antifluorite potassium selenide (constrained to the K2S lattice) was studied in GLLB-SC, where its electron effective mass equals 0.40 m_e.

Within LDA, Al3PAs2 (space group I-4m2) (remark: doubtful) is found to have an electron effective mass of 0.31 m_e.

Within PBEsol, 3R-silver indium oxide (under biaxial strain of -0.5% in the (0001) plane) (remark: doubtful: the gap is so narrow that the bands may be inverted) is found to have an electron effective mass of 0.30 m_e.

AlIn3N4 (space group P-43m) was studied in vdW-DF, where its electron effective mass equals 0.06 m_e.

Within LDA, tetragonal zirconium oxide (under uniaxial strain of +3% in the [110] direction) is found to have an electron effective mass of 0.70 m_e.

Within r2SCAN, wurtzite aluminum nitride (space group P63mc) (under biaxial strain of -0.75% in the (0001) plane) is found to have an electron effective mass of 0.30 m_e.

Within rSCAN, TiSiC2 (space group P-4m2) (under biaxial strain of +1% in the (110) plane) is found to have an electron effective mass of 0.52 m_e.

Within mBJ, NaN3 (sodium azide) (space group R-3m) (under uniaxial strain of +1% in the [0001] direction) is found to have an electron effective mass of 1.80 m_e.

rock-salt calcium sulphide (space group Fm-3m) was studied in LDA, where its electron effective mass equals 0.38 m_e.

Within r2SCAN, GaAlSb2 (space group P-4m2) (+1.2% biaxial strain in the (001) plane) is found to have an electron effective mass of 0.12 m_e.

β-SrCN2 (space group R-3m) (+1.6% biaxial strain in the (0001) plane) was studied in LDA, where its electron effective mass equals 0.58 m_e.

CaMg2Sb2 (space group P-3m1) (under biaxial strain of -1% in the (0001) plane) was studied in LDA, where its electron effective mass equals 0.27 m_e.

layered LiCoO2 (space group R-3m) (at 15 GPa) was studied in LDA, where its electron effective mass equals 1.63 m_e.

BaAlGeH (space group P3m1) (under biaxial strain of +1% in the (0001) plane) was studied in LDA (VWN), where its electron effective mass equals 0.25 m_e.

anatase titania was studied in r2SCAN, where its electron effective mass equals 0.62 m_e. In the lab, it shows an electron mass of 1 m_e (anatase, approximate).

Within PBE+D3(BJ), ordered Mg0.25Zn0.75Te (space group I-42m) is found to have an electron effective mass of 0.11 m_e.

ScAuC (space group P63mc) was studied in r2SCAN (remark: doubtful), where its electron effective mass equals 0.33 m_e.

HfSiC2 (space group P3m1) was studied in PBE, where its electron effective mass equals 0.37 m_e.

zinc-blende InP (space group F-43m) (at 4 GPa) was studied in WC, where its electron effective mass equals 0.06 m_e. When InP (F-43m) at ambient pressure is measured, the electron mass is 0.08 m_e (300 K).

MgZnSSe (space group Pmm2) (under biaxial strain of +2.4% in the (010) plane) was studied in PW91, where its electron effective mass equals 0.17 m_e.

ScYGaN3 (space group P3m1) (constrained to the ScInGaN3 lattice) was studied in SCAN, where its electron effective mass equals 0.36 m_e.

Within LAK, BaMg2Sb2 (space group P-3m1) (at 4.5 gigapascals) is found to have an electron effective mass of 0.35 m_e.

Within r2SCAN, BeCl2 (beryllium chloride) (space group P3121) is found to have an electron effective mass of 0.44 m_e.

Within revPBE, C (carbon) (space group Fd-3m) (under biaxial strain of -1% in the (001) plane) is found to have an electron effective mass of 0.40 m_e. Experiment gives unstrained C (diamond, Fd-3m) an electron mass of 0.386 m_e (single crystal, conductivity, time-resolved cyclotron resonance).